Simulation summary

Li4GaCr3O8 [P2/m, No. 10]; r2SCAN+U; electron effective mass m_n* (density of states): 10 mₑ; 300 K effective density of conduction-band states N_C: 7.9e+20 cm^-3; energy difference from the first conduction band to the next with the same spin: 0.00 eV; m_h: 8.3 mₑ; hole density-of-states effective mass: 10 mₑ; VB effective density of states at 300 K: 8.1e+20 cm^-3
Ra2PtH4 [I4/mmm, No. 139]; r²SCAN; electron effective mass m_n* (density of states): 2.8 mₑ; 300 K effective density of conduction-band states N_C: 1.2e+20 cm^-3; energy of the next conduction band above the lowest one: 0.98 eV; m_h: 1.3 mₑ; hole density-of-states effective mass: 7.0 mₑ; VB effective density of states at 300 K: 4.6e+20 cm^-3